First-principles data

When In₂AuCuTe₄ (#82) is calculated with GW (G0W0 from HSE06), the theoretical band gap is 0.72 eV.
We ran DFT (r2SCAN) on Au-197 Moessbauer spectrometry of BiAu₂Sr₅ (#140) and found that its Mössbauer quadrupole splitting of gold is -1.18 mm/s, its Vzz at the Au nucleus is -11.1 ×10²¹ V/m² and its quadrupole asymmetry parameter for gold is 0.19.
When a Mg atom occupying a Ga lattice site (Mg_Ga) in strontium gallate (#14) (Wyckoff site 4e at 0.4, 0.63, 0.59, growth conditions giving the lowest defect formation energy) is calculated with r²SCAN with HSE06 band edges, the formation energy with the Fermi level at midgap is 0.95 eV.
We ran r²SCAN+rVV10 on monolayer ZrNCl on Bi(01-12) and found that its interfacial spacing is 3.438 Å and its vacuum level (VL) shift due to the added sheet is 0.698 eV.
We ran r²SCAN+SOC on PtPd₁₄Ni (#38) and found that its MAE density is 0.089 MJ/m³ and its magnetic anisotropy energy (MAE) is 0.13 meV per magnetic atom.
When Sc₆AuO₁₂ (#148) is calculated with DFT (r2SCAN), the Vzz at the Au nucleus is 5.66 ×10²¹ V/m², the quadrupole asymmetry parameter for gold is 0.00, the magnitude of CQ(Au) is 74.8 MHz and the maximum gold nuclear quadrupole resonance (NQR) frequency is 37.4 MHz.
We ran r²SCAN+rVV10 with HSE06 band edges on hexagonal Na₃P(0001)/rhombohedral TlBiS₂(0001) (remark: this method missed its lab check) and found that its conduction-band edge of Na₃P above that of TlBiS₂ is 1.19 eV.
When AgBa₄SbI₂ (#10) is calculated with r²SCAN+rVV10, the atomic volume is 43.4 Å³/atom.
We ran DFT (r2SCAN) on IrRh₅Hf₂ (#55) and found that its magnitude of CQ(Ir) is 143 MHz and its maximum iridium nuclear quadrupole resonance (NQR) frequency is 71.7 MHz.
When U2PtC2 (I4/mmm) is calculated with DFT (r2SCAN), the Vzz at the Pt nucleus is -45.0 ×10²¹ V/m² and the quadrupole asymmetry parameter for platinum is 0.00.
We ran DFT (r2SCAN) on lithium cyanamide (#139) (at 600 kelvin) and found that its a-axis lattice thermal conductivity of a single 100 nm grain is 8.5 W m⁻¹ K⁻¹, its phonon thermal conductivity in the b direction inside one 100 nm grain is 8.5 W m⁻¹ K⁻¹ and its c-axis lattice thermal conductivity of a single 100 nm grain is 6.4 W m⁻¹ K⁻¹.
When AuRb₂Br₅ (#107) is calculated with r²SCAN+rVV10, the Vzz at the Au nucleus is -3.04 ×10²¹ V/m² and the quadrupole asymmetry parameter for gold is 0.00.
When free holes in In₂CuAgSe₄ (#82) is calculated with HSE06+SOC, the thermopower S with 1e+18 carriers/cm³ at 900 K is 410 μV/K, the thermopower S with 1e+19 carriers/cm³ at 900 K is 490 μV/K, the thermopower S with 1e+20 carriers/cm³ at 900 K is 302 μV/K and the thermopower S with 1e+21 carriers/cm³ at 900 K is 141 μV/K.
We ran r²SCAN+SOC on Bi₃AsSe₃ (#11) (remark: The undoped crystal's own electrons and holes change the coefficient by 10 μV/K or more up to 10¹⁹ per cm³ at 300 K, up to 10²⁰ at 600 K and up to 10²⁰ at 900 K, and the second set's often at heavier doping and lower temperature too. Those values, of which some even have their sign reversed, hang on the gap, and on giving electrons and holes the same relaxation time. r2SCAN usually makes a gap too narrow. HSE06 gives these bands a gap of 0.04 eV) and found that its Seebeck coefficient at zero doping and 300 K with 1/τ(E) ∝ DOS(E) is 27 μV/K.
We ran DFT (r2SCAN) on Ir-193 Moessbauer spectrometry of IrYH₆ (#166) and found that its Mössbauer quadrupole splitting of iridium is 0.09 mm/s, its Vzz at the Ir nucleus is 0.60 ×10²¹ V/m² and its quadrupole asymmetry parameter for iridium is 0.00.
We ran DFT (r2SCAN) on a random solid solution of Mn₀.₇₅Zn₀.₂₅Se (#216) and found that its alloy formation energy relative to the end members is 7.7 meV per atom, its ΔH_mix/[x(1 − x)] is 0.082 eV per shared site, its total spin moment per atom is 0.00 μB per atom and its V/V_Vegard − 1 is 0.2 %.
When SnSO4 (P-1) is calculated with r²SCAN+rVV10, the root-mean-square displacement of tin atoms along a at 298 K is 0.119 Å, the r.m.s. amplitude of vibration of tin parallel to the b axis at 298 K is 0.111 Å, the root mean square atomic displacement (Sn, ∥ c, 298 K) is 0.133 Å, the root-mean-square displacement of sulfur atoms along a at 298 K is 0.106 Å, the r.m.s. amplitude of vibration of sulfur parallel to the b axis at 298 K is 0.103 Å and the root mean square atomic displacement (S, ∥ c, 298 K) is 0.101 Å.
When a SiO₂(101) (P4₃2₁2)/cubic YNiBi(110) junction is calculated with r²SCAN+rVV10, the interface separation energy is 1.73 J m-2 and the interface dipole potential step ΔV is 0.86 eV.
We ran DFT (r2SCAN) on Sn₂IrMg₈ (#71) and found that its Vzz at the Ir nucleus is -14.5 ×10²¹ V/m², its quadrupole asymmetry parameter for iridium is 0.23, its magnitude of CQ(Ir) is 287 MHz and its maximum iridium nuclear quadrupole resonance (NQR) frequency is 145 MHz.
When a Ba-on-Sn antisite (Ba_Sn) in cubic perovskite barium stannate (in the growth limit that most favours this defect) is calculated with r²SCAN with HSE06 band edges, the formation energy with the Fermi level at midgap is 5.64 eV.
We ran r²SCAN+SOC on free holes in ScSb₃S₆ (#11) (remark: The undoped crystal's own electrons and holes change the coefficient by 10 μV/K or more up to 10¹⁸ per cm³ at 900 K, and the second set's often at heavier doping and lower temperature too. Those values hang on the gap, and on giving electrons and holes the same relaxation time. r2SCAN usually makes a gap too narrow. HSE06 gives these bands a gap of 1.38 eV) and found that its thermopower S with 1e+21 carriers/cm³ at 300 K is 8 μV/K.
We ran DFT (r2SCAN) on Os-189 Moessbauer spectrometry of BaOsP₂O₈ (#12) and found that its signed quadrupole coupling constant (QCC) of Os is -28.24 mm/s, its Vzz at the Os nucleus is -39.7 ×10²¹ V/m² and its quadrupole asymmetry parameter for osmium is 0.38.
We ran DFT (r2SCAN) on CrCu₆O₈ (#225) and found that its mean atomic spin moment of copper including its induced spin density is 0.78 μB and its mean atomic spin moment of chromium including its induced spin density is 2.16 μB.
We ran r²SCAN with HSE06 band edges on H vacancy in K3Ge(OH)S3·H2O (P-1) (site 2i at 0.36 0.08 0.38, in equilibrium with the phases into which the crystal would decompose) and found that its defect formation energy of the +1 charge state for EF at the valence band edge is 0.21 eV.
When TlMn3I8 (R-3m) is calculated with DFT (r2SCAN), the Weiss temperature θW is 5.6 K.
When LaBa₂F₈ (#139) is calculated with DFT (r2SCAN), the spin-wave stiffness constant D is 154 meV Å² and the exchange stiffness constant Aex is 0.36 pJ/m.
When AuIr₄La₂Sb₃ (#115) is calculated with DFT (r2SCAN), the Vzz at the Au nucleus is 2.34 ×10²¹ V/m² and the quadrupole asymmetry parameter for gold is 0.00.
When Au-197 Moessbauer spectrometry of AlAuYb (#62) is calculated with DFT (r2SCAN), the Mössbauer quadrupole splitting of gold is 2.24 mm/s, the Vzz at the Au nucleus is 20.1 ×10²¹ V/m² and the quadrupole asymmetry parameter for gold is 0.54.
We ran r²SCAN+SOC on Mn₇Cr₂Hf₃ (#166) and found that its MAE density is 1.23 MJ/m³ and its magnetic anisotropy energy (MAE) is 0.16 meV per magnetic atom.
We ran hybrid DFT (HSE06) on a Ni atom occupying a Si site (Ni_Si) in a-Si-N-O (40 at.% N and 20 at.% O, balance Si) (remark: this method missed its lab check in oxides; a learned potential made the glass; only 3 of 6 sites gave a value) and found that its std. dev. over sites, vertical level vs. VBM, +1 → 0 is 0.56 eV.
When Fe₃Mn₂V₄ (#164) is calculated with r²SCAN+SOC, the orbital moment of Mn for c-axis magnetisation is 0.012 μB and the μ_orb of Mn (spins ∥ a) is 0.013 μB.
When La6PtAs2 (P-62m) is calculated with r²SCAN+rVV10, the Vzz at the As nucleus is 0.37 ×10²¹ V/m², the quadrupole asymmetry parameter for arsenic is 0.08, the magnitude of CQ(As) is 2.79 MHz and the maximum arsenic nuclear quadrupole resonance (NQR) frequency is 1.40 MHz.